* HfO2 (Pca21), vacancy of Hf next to interstitial H, in its lowest form at each charge: DD-r2SCAN (remark: not checked against measurements) lowest diagonal component of the elastic dipole tensor in its principal axes, for charge state -1 and a Fermi level at the valence band edge (positive if it swells the crystal) -1.9 eV, middle of the three eigenvalues of the elastic dipole P, charge state q = -1, Fermi level pinned at the VBM, P > 0 for expansion 7.8 eV, most positive principal value of the elastic dipole tensor for charge state -1, Fermi level pinned at the VBM (positive for an expansive defect) 15.3 eV
* (Al, F)-codoped ZrO2 in the antipolar Pbca structure (12.5% cation and 6.25% anion substitution, respectively), stress-free, one quasi-random Zr28Al4O60F4 cell: DFT (PBEsol) (remark: not checked against measurements) shortest lattice parameter of the pseudocubic cell 5.015 angstrom, intermediate-length cell edge in the pseudocubic setting 5.054 angstrom, longest pseudocubic axis 5.226 angstrom
* Ni in place of one Pd atom 3.9 Å below the Pd(100) surface: rev-vdW-DF2 (remark: magnetic, but relaxed without spin) height of Ni relative to the top atomic plane of the clean surface -3.90 angstrom, off-site relaxation distance of nickel 0.02 angstrom, d_min(Ni–Pd) 2.72 angstrom, net Bader charge of Ni 0.27 e, largest shift in a host atom's position 0.06 angstrom
* aqueous conversion of [Zr(C4H3O6)(OH)(H2O)3] (pentagonal bipyramidal, singlet, ligand bound by 1 alcohol O and 2 carboxyl O, protonated at alcohol O) to [Zr(C4H4O6)(OH)2(H2O)] (octahedral, singlet, ligand bound by 1 alcohol OH and 2 carboxyl O, protonated at alcohol O and coordinated alcohol O), balanced by liquid water; ligand, in any protonation state: L-tartrate: r2SCAN-D4/SMD//B3LYP-D4 with no outer waters (remark: not checked against measurements) ΔG⦵ at 25 °C 6.4 kJ/mol
* CH3NH2* → CH2NH2* + H* on Co(0001): r2SCAN+rVV10//rev-vdW-DF2 (remark: the same calculation in rev-vdW-DF2 missed its lab check) Ea from the adsorbed reactant 1.02 eV, ETS relative to the gas-phase reactant -0.15 eV
* β-gallium oxide (C2/m, no. 12), oxygen self-interstitial, charge +1, spin 1/2, about C1 symmetry, nucleus: O with 1 O at 1.31 Å and 2 Ga at 2.05 to 2.06 Å, part of the defect, 1.31 Å from the atom with the most spin: hybrid DFT (HSE06) p-orbital spin population in the atom's PAW sphere 0.349 electrons
* bare (111)-oriented copper surface, ordered monolayer of the thiol C6H5F9S (R-SH → RS* + ½ H2, R = 1H,1H,2H,2H-perfluorohexyl), 3.64 molecules per nm², 2 per cell: rev-vdW-DF2 (remark: not checked against measurements) Φ_bare 5.05 eV
* rhodium aluminide (Pm-3m, no. 221), in shear on (112) along [-1-11], other stresses relaxed: RPBE (remark: the same calculation in r2SCAN missed its lab check) ideal shear strength τ_max (first peak of true stress vs. strain) 11.9 GPa